The reaction C4H9S* → C4H8 + SH* at a full inhibitor layer of butanethiol (bound by BuSH → C4H9S* + ½ H2; 5.9 per nm²) on clean (110) surface of molybdenum (1.54 nm² cell) was studied in optB88-vdW//r²SCAN+rVV10 (remark: r2SCAN+rVV10 missed its lab check on layers' densities and losses; a higher saddle may lie on the way), where its Ea equals 1.65 eV and its largest barrier from any local minimum along the path equals 1.79 eV.
wurtzite Al0.75Sc0.25N:Be (18.8% of cation sites) with compensating N vacancies (6.25% of N sites) (stress-free, one quasi-random Al27Sc12Be9N45 cell) was studied in r²SCAN+rVV10, where its cell volume per cation equals 21.86 Å3, its ratio of the c to the a lattice parameter equals 1.481 and its mean wurtzite internal parameter u equals 0.4136.
Within PBEsol, one Ru atom adsorbed on F-covered TiN(111) (1 ML F at the positions of the next N plane) (including any reaction with the surface) (remark: the same calculation in r2SCAN+rVV10 missed its lab check; it reacts with the surface, and a lower structure may well be missing; an idealized termination) is found to have an E_bind vs. free atom (> 0 if bound) of 3.42 eV.
Si dangling bond back-bonded to one Ge, one O and one Si near the interface of HfO2/SiO2 on Si0.75Ge0.25(001) pseudomorphically strained to Si (0.6 Å into the Si0.75Ge0.25 from interface 1, the upper (001) face of Si0.75Ge0.25 against SiO2, total charge +1, reaction: Si-H + H on an anion → bare Si + H2) was studied in HISS + transition-state theory with a kT/h prefactor (remark: one path at one site in one model; the same calculation in HSE06 missed its lab check), where its log10(k_rev/s⁻¹) with zero-point energy correction at 125 °C equals 9.1 and its log10(k_rev/s⁻¹) with zero-point energy correction at 400 °C equals 10.9.
Cl substituting for Ti at the (011) twin boundary in C54 TiSi2 (0.88 solute atoms per nm², with a the shortest axis and c the longest) was studied in r²SCAN + Landauer transport (remark: this method missed its lab check on pure metals' clean boundaries; may not be converged), where its solute contribution to the specific grain boundary resistance equals 0.494 fΩ m², its RA product equals 1.32 fΩ m², its average electron reflection coefficient equals 44.7 % and its Landauer conductance per unit area equals 0.3385 ×10¹⁵ S/m².
polar orthorhombic (Pca21) Hf0.5Zr0.5O2 with Ca on 3.12% of the cation sites, compensating vacancies on 1.56% of the O sites and uncompensated vacancies on 3.12% of the O sites (stress-free, one quasi-random Zr16Hf15CaO61 cell) was studied in HSE06 (remark: not checked against measurements), where its K_VRH equals 210 GPa and its Hill-averaged shear modulus equals 104 GPa.
Within r²SCAN+rVV10 on r²SCAN geometries, Al interstitial in a-HfSiO4 (charge +3, mean over cells) (remark: not checked against measurements; a learned potential made the glass) is found to have an Em for migration 10 Å away from the lowest-energy site of 3.09 eV.
Al_Ga with added F near the a-Al2O3/a-InGaZnO4 interface (2.2 Å into the amorphous InGaZnO4 from interface 1) was studied in r2SCAN (remark: one site in one model; includes a wider rearrangement of the stack; not checked against measurements), where its detachment energy of fluorine as a free atom, with the charge state staying at +1 equals 2.63 eV and its energy released on binding a free F atom, with the Fermi level at the valence-band maximum of amorphous InGaZnO4 equals 1.77 eV.
Within rev-vdW-DF2, Zn(C2H5) on the (111) surface of nickel is found to have a minimum bond length from adsorbed-species zinc to surface nickel of 2.47 Å, an intra-adsorbate Zn–C bond length of 1.97 Å, an intra-adsorbate C–H bond length of 1.10 Å and a d(C–C) in the adsorbate of 1.53 Å.
Within r²SCAN+rVV10, a shorted capacitor of wurtzite ZnO (0001) between Pt(111) electrodes (8 cation planes thick, fcc Pt strained to fit the film, abrupt single-domain model) (remark: not checked against measurements; carriers spilled into the film in r2SCAN+rVV10, so barriers and fields reflect a pinned band edge, not the interface) is found to have a zero-field surface-normal polarization of the local structure at mid-thickness (layered hexagonal P6₃/mmc phase taken as P = 0) of 86.8 μC cm⁻² and a mid-film electric displacement of 88.3 μC cm⁻².
Within HSE06, an interstitial O2 molecule in amorphous In-Ga-Zn oxide (In:Ga:Zn = 2:1:3) (at a site beside a void where it rests at charge 0 as a triplet O2 molecule, with O bonded to Zn at 2.15 Å, and O bonded to no metal) (remark: a learned potential made the glass; not checked against measurements, and a related check on crystals missed; one site in one model) is found to have an effective electron–electron correlation energy U of 0.72 eV.
The reaction BuSH → SBu* + H* (by S-H scission, opening one of the surface's Si-N bonds; BuSH = butanethiol) on β-Si3N4(0001) surface terminated with 6.0 OH nm⁻² and 6.0 NH nm⁻² (1.50 nm² cell, gas at 10 Pa) was studied in transition-state theory on optB88-vdW//r²SCAN+rVV10 (remark: r2SCAN+rVV10 missed its lab check on sticking probabilities; a higher saddle may lie on the way; a lower path may exist; the product can fall back, so it assumes a further step that takes 1 s; the slab has a lower form; with estimated vibrations), where its log10(r_net / s⁻¹) per site at 150 °C, competing reactions neglected equals -27.0, its log10(r_net / s⁻¹) per site at 250 °C, competing reactions neglected equals -24.7, its log10(r_net / s⁻¹) per site at 350 °C, competing reactions neglected equals -23.1 and its log10(r_net / s⁻¹) per site at 450 °C, competing reactions neglected equals -22.0.
the gas-phase ligand exchange TiCpCl3 + Al(CH3)3 → Ti(CH3)CpCl2 + Al(CH3)2Cl was studied in ωB97X-D3(BJ), where its entropy of reaction at 298 K and 1 bar equals -11.5 J/(mol K) and its ZPE contribution to the enthalpy of reaction equals 2.0 kJ mol⁻¹.
An interstitial nitrogen atom in baddeleyite-type HfO2 (charge +1, C1 symmetry, atom: the defect's N, with 2 O and 2 Hf as neighbours) was studied in r2SCAN, where its ωE (stiffest axis, all other atoms clamped) equals 707 cm-1, its second-highest vibrational wavenumber from the single-atom partial Hessian (all other atoms frozen) equals 578 cm-1 and its ν̃_E (softest axis, all other atoms fixed) equals 497 cm-1.
Ru substituting for Al at the Σ5 (310)[001] symmetric tilt grain boundary in θ-CuAl2 (one solute atom per 0.91 nm²) was studied in PBEsol (remark: not checked against measurements), where its segregation energy at the most stable site, relative to a substitutional site in bulk CuAl2 (negative = favorable segregation) equals -0.71 eV.
the gas-phase dissociative ionization e⁻ + Si(vinyl) → Si + C2H3⁺ + 2 e⁻ was studied in PBE0-D3(BJ)//ωB97X-D3(BJ) (remark: not checked against measurements), where its thermodynamic threshold energy at 0 K equals 12.16 eV.